First-principles data

- V2Ca3O8 [C2/m]: HSE06 electronic contribution to the dielectric constant 3.43, lowest optical phonon frequency ω_opt(Γ) -29 cm-1, maximum zone-center phonon frequency with LO-TO splitting 1038 cm-1
- lime (CaO): r²SCAN0 electronic contribution to the dielectric constant 3.21, lowest optical phonon frequency ω_opt(Γ) 296 cm-1, maximum zone-center phonon frequency with LO-TO splitting 587 cm-1 [experimental value: electronic permittivity 3.33 (rocksalt)]
- Mo2ZnO7 [P21]: r2SCAN electronic contribution to the dielectric constant 3.13, lowest optical phonon frequency ω_opt(Γ) 21 cm-1, maximum zone-center phonon frequency with LO-TO splitting 996 cm-1, mean polar phonon frequency 107 cm-1
- BeZn3Te4 [P-43m]: r2SCAN electronic contribution to the dielectric constant 7.58
- ZnCu2GeTe2S2 [C2]: r2SCAN electronic contribution to the dielectric constant 11.79, lowest optical phonon frequency ω_opt(Γ) 66 cm-1, maximum zone-center phonon frequency with LO-TO splitting 341 cm-1, largest principal static dielectric constant 15.1
- orthorhombic FeGaO3 [Pna21]: HSE06, on the structure from r²SCAN+U electronic contribution to the dielectric constant 4.61
- Au2SrO4 [I41/a]: r²SCAN0 electronic contribution to the dielectric constant 5.05, lowest optical phonon frequency ω_opt(Γ) 109 cm-1, maximum zone-center phonon frequency with LO-TO splitting 737 cm-1
- AlInCu2S4 [I-4]: r²SCANh electronic contribution to the dielectric constant 6.21, lowest optical phonon frequency ω_opt(Γ) 75 cm-1, maximum zone-center phonon frequency with LO-TO splitting 459 cm-1
- HfMgO3 [R3c]: PBE0 electronic contribution to the dielectric constant 3.65, lowest optical phonon frequency ω_opt(Γ) 160 cm-1, maximum zone-center phonon frequency with LO-TO splitting 768 cm-1
- tetragonal CsN3 [I4/mcm]: r²SCANh electronic contribution to the dielectric constant 2.51, lowest optical phonon frequency ω_opt(Γ) 46 cm-1, maximum zone-center phonon frequency with LO-TO splitting 2174 cm-1
- thortveitite-type Cd2As2O7: HSE06 electronic contribution to the dielectric constant 3.20, lowest optical phonon frequency ω_opt(Γ) 16 cm-1, maximum zone-center phonon frequency with LO-TO splitting 1020 cm-1
- Sm2SrO4 [Fd-3m]: r2SCAN electronic contribution to the dielectric constant 3.60, lowest optical phonon frequency ω_opt(Γ) 70 cm-1, maximum zone-center phonon frequency with LO-TO splitting 537 cm-1
- Al2Sr3O6 [R-3]: HSE06 electronic contribution to the dielectric constant 2.91, lowest optical phonon frequency ω_opt(Γ) -82 cm-1, maximum zone-center phonon frequency with LO-TO splitting 937 cm-1
- Ti2SrRaO6 [P4/mmm]: r²SCANh electronic contribution to the dielectric constant 5.50, lowest optical phonon frequency ω_opt(Γ) -229 cm-1, maximum zone-center phonon frequency with LO-TO splitting 803 cm-1
- Hf7Ca2O16 [R-3]: HSE06 electronic contribution to the dielectric constant 3.99, lowest optical phonon frequency ω_opt(Γ) 98 cm-1, maximum zone-center phonon frequency with LO-TO splitting 805 cm-1
- ErNaF4 [I41/amd]: r2SCAN electronic contribution to the dielectric constant 2.18, lowest optical phonon frequency ω_opt(Γ) 25 cm-1, maximum zone-center phonon frequency with LO-TO splitting 483 cm-1
- Ruddlesden-Popper PbBa2O4: B3LYP electronic contribution to the dielectric constant 4.36, lowest optical phonon frequency ω_opt(Γ) 64 cm-1, maximum zone-center phonon frequency with LO-TO splitting 596 cm-1
- Nb3TaLi4O12 [R3]: HSE06 electronic contribution to the dielectric constant 4.49, lowest optical phonon frequency ω_opt(Γ) 126 cm-1, maximum zone-center phonon frequency with LO-TO splitting 920 cm-1
- Lu4Ba3O9 [R3]: r2SCAN electronic contribution to the dielectric constant 4.01, lowest optical phonon frequency ω_opt(Γ) 34 cm-1, maximum zone-center phonon frequency with LO-TO splitting 685 cm-1, lowest polar transverse optical phonon frequency ω_TO 34 cm-1, static birefringence 2.27
- Al2CaO4 [P21/m]: r2SCAN electronic contribution to the dielectric constant 3.08, lowest optical phonon frequency ω_opt(Γ) 157 cm-1, maximum zone-center phonon frequency with LO-TO splitting 843 cm-1
- ScAl3N4 [Cm]: r2SCAN electronic contribution to the dielectric constant 4.81, lowest optical phonon frequency ω_opt(Γ) 203 cm-1, maximum zone-center phonon frequency with LO-TO splitting 871 cm-1
- AlAgTeS [Cc]: HSEsol electronic contribution to the dielectric constant 6.36, lowest optical phonon frequency ω_opt(Γ) 39 cm-1, maximum zone-center phonon frequency with LO-TO splitting 470 cm-1
- Cd2HgTe3 [Cc]: r2SCAN electronic contribution to the dielectric constant 9.34, lowest optical phonon frequency ω_opt(Γ) 22 cm-1, maximum phonon frequency ω_max 157 cm-1
- YSbSe3 [Pnma]: r2SCAN electronic contribution to the dielectric constant 10.86